{"compound": "C6H6IP", "space_group": "P2_1/m", "system": "-2.4% uniaxial strain along [010]", "method": "r2SCAN+rVV10", "computed E_g [eV]": 2.90}
{"compound": "CrCoFe6Pt2Ni6", "space_group": "Cm", "method": "HISS", "computed E_g [eV]": 0.00}
{"compound": "Sb4Ta2O11", "space_group": "P-1", "method": "PBEsol", "remark": "doubtful: two programs disagree under PBEsol", "hole effective mass (harmonic mean over directions) [m₀]": 3.097}
{"compound": "Ca6SO2Cl6", "space_group": "P-31m", "method": "rVV10", "effective mass of electrons [m₀]": 0.83}
{"compound": "Na2MgI4", "space_group": "Cmmm", "method": "r2SCAN0", "computed E_g [eV]": 5.55}
{"compound": "CrRh4", "space_group": "I4/m", "method": "MS-B86bl", "DOS near E_F (about ±0.2 eV) [states/eV per atom]": 0.932, "spin polarisation in the vicinity of the Fermi level [%]": 25.44, "maximum atom-resolved spin moment [μB]": 2.575}
{"compound": "TiFeN", "space_group": "P4/nmm", "system": "spins up-up-down-down", "method": "rVV10", "magnetic moment [μ_B/atom]": 0.00}
{"compound": "BaPbSeTe", "space_group": "R3m", "method": "RPA@r2SCAN", "ΔH_f [eV/atom]": -1.35}
{"compound": "Al2LiAgO4", "space_group": "P-6m2", "method": "r2SCAN", "effective mass of electrons [m₀]": 0.65}
{"compound": "Ti6Cr5Al", "space_group": "Immm", "method": "SevenNet-0 (machine-learned potential)", "remark": "without LO-TO splitting", "highest-frequency Γ mode without LO–TO splitting [1/cm]": 318}
{"compound": "Zr2CrMnFe2", "space_group": "Cmcm", "method": "r2SCAN", "remark": "doubtful; without LO-TO splitting", "highest-frequency Γ mode without LO–TO splitting [1/cm]": 317}
{"compound": "SrAlBi2", "space_group": "P4/mmm", "method": "TM", "ΔH_f [eV/atom]": -0.31}
{"compound": "LaYScAlO6", "space_group": "R3", "system": "+0.8% biaxial strain in the (0001) plane", "method": "PBEsol", "unit-cell parameter a [angstrom]": 5.553, "length of lattice vector c [angstrom]": 13.21, "ρ [g/cm^3]": 5.590, "average nearest-neighbour interatomic distance [angstrom]": 2.015, "minimum first-shell coordination distance d_min of Al [angstrom]": 1.915, "maximum distance from Al to its first-shell neighbors [angstrom]": 1.931}
{"compound": "KCoO2", "space_group": "R-3m", "method": "PBEsol", "ΔH_f [eV/atom]": -1.26}
{"compound": "MgZnMo2O8", "space_group": "P2", "method": "HSE06@PBE", "computed E_g (direct) [eV]": 4.215}
{"compound": "Cu2Al3", "space_group": "I4/mmm", "method": "r2SCAN", "ρ [g/cm^3]": 5.013, "average nearest-neighbour interatomic distance [angstrom]": 2.605, "unit-cell parameter a [angstrom]": 2.741, "length of lattice vector c [angstrom]": 18.34, "average distance from the Cu site to its 8 nearest neighbors [angstrom]": 2.606}
{"compound": "C2H4N2S2", "space_group": "P2_1/c", "method": "PBEsol+D3", "remark": "doubtful: it includes the strain energy of another functional's geometry", "ΔH_f [eV/atom]": -0.04}
{"compound": "CaV4O10", "space_group": "Pmm2", "system": "spins ferromagnetic", "method": "r2SCAN", "ΔH_f [eV/atom]": -2.73}
{"compound": "VAg4", "space_group": "C2/m", "method": "PBEsol", "average volume per atom [Å³ per atom]": 16.3}
{"compound": "KrF3", "space_group": "P2_1/c", "method": "r2SCAN+D3(BJ)", "remark": "without LO-TO splitting", "highest-frequency Γ mode without LO–TO splitting [1/cm]": 583}
{"compound": "Ti4FeAl5", "space_group": "P4/mmm", "method": "PET-OMat-S (machine-learned potential)", "ΔH_f [eV/atom]": -0.39}
{"compound": "Mn2Pt3", "space_group": "I4/mmm", "method": "revTPSS", "remark": "not the ground state", "computed E_g [eV]": 0.00}
{"compound": "CeAg3As2", "space_group": "P-3m1", "system": "on the lattice of CeAg3Sb2", "method": "PBEsol", "magnetic moment [μ_B/atom]": 0.16}
{"compound": "AlB2-type tantalum diboride", "space_group": "P6/mmm", "method": "LDA", "DOS near E_F (about ±0.2 eV) [states/eV per atom]": 0.331, "Fermi velocity averaged over the Fermi surface [10⁵ m/s]": 8.832}